Calculated properties

With r2SCAN, we obtain for intermetallic RhZn₃ (I4/mmm) a width of the photon-energy range with hyperbolic dispersion of 0.00 eV and an interband ε2 averaged over 800–2500 nm of 29.
With r2SCAN+rVV10, we obtain for CuMoTeO₆ (P2₁2₁2) an electron band mass of 5.60 m_0.
Calculations on Mg(VO)2(PO4)2 (P21/c) with r2SCAN+U yield an electron band mass of 3.20 m_0.
With r2SCAN, we obtain for Zr₃Cu₄P₂ (zirconium copper phosphide) (P6̄2m) an Im ε_inter at ħω = 3 eV of 14 and an Im ε_inter at ħω = 5 eV of 10.
Calculations on Tl₂Ni(H₂P₂O₇)₂·2H₂O (P1̄) with r2SCAN+U+rVV10 yield a modulus of elasticity in shear of 12.4 GPa, a Young's modulus of elasticity of 32.1 GPa, a Poisson's ratio of 0.29, a calculated density of 4.06 g cm⁻³, a B of 21.9 GPa and a universal elastic anisotropy index of 4.6.
With r2SCAN, we obtain for SrIrF₆ (strontium iridium fluoride) (C2/m) an E_hull of 6 meV/atom, an E_coh per atom of 4.45 eV per atom, a calculated density of 6.14 g cm⁻³ and a formation enthalpy with spin-orbit coupling of -2.701 eV per atom.
Calculations on TlSeO₃ (P2₁/c) with r2SCAN yield a hole effective mass perpendicular to the ab plane of 1.1 m_0, a hole mass along the a-axis of 1.7 m_0 and a mh* (∥ b) of 4.4 m_0.
Calculations on Bi₃O₂S₃ (I4/mmm) with r2SCAN+rVV10 yield a slope of Eg versus pressure of -64.5 meV/GPa, a theoretical hydrostatic deformation potential of the gap (dE_g/dlnV) of 4.61 eV, a theoretical logarithmic volume derivative of the minimum direct bandgap of 4.59 eV and a B of 71.5 GPa.
With r2SCAN, we obtain for intermetallic Cu₄Au (C2/m) an Im ε_inter at ħω = 3 eV of 6.8 and an Im ε_inter at ħω = 5 eV of 6.0.
With r2SCAN+rVV10, we obtain for CsKNa2Te2 (P4mm) a cell volume per atom of 37.3 Å³/atom.
Calculations on Zr3TaFe4 (P4/mmm) with r2SCAN (remark: metallic, and in good metals electrons carry most of the heat) yield a B/G ratio of 2.48, a longitudinal sound velocity vL of 5.10 km/s, a vt of 2.61 km/s, a Debye sound velocity vD of 2.93 km/s, a T_Debye of 348 K and a glass limit of κ_lat of 0.92 W m-1 K-1.
Calculations on Hf₂ZrFe₄Si₄ (hafnium zirconium iron silicide) (Immm) with r2SCAN yield a volume scaling exponent of the magnetic moment of 1.59 and a B of 153 GPa.
With r2SCAN, we obtain for Ag₃SF (C2/m) a r2SCAN band gap before spin-orbit correction of 0.08 eV.
Calculations on Cs₂NaLuI₆ (cesium sodium lutetium iodide) (Fm3̄m) with r2SCAN+rVV10 yield a theoretical smallest same-k valence-to-conduction gap with SOC of 3.54 eV.
With r2SCAN+U+rVV10, we obtain for NaWBr₆ (sodium tungsten bromide) (C2/c) a W spin moment magnitude (with SOC) of 0.73 Bohr magnetons.
With r2SCAN, we obtain for NaIrAs (sodium iridium arsenide) (P4/nmm) an EFG Vzz (Na) of -0.72 ×10²¹ V/m², a (Vxx − Vyy)/Vzz at the Na site of 0.00, an absolute value of eQV_zz/h at the sodium nucleus of 1.82 MHz, a highest nuclear quadrupole resonance frequency of sodium of 0.910 MHz, an EFG Vzz (As) of -7.82 ×10²¹ V/m² and a (Vxx − Vyy)/Vzz at the As site of 0.00.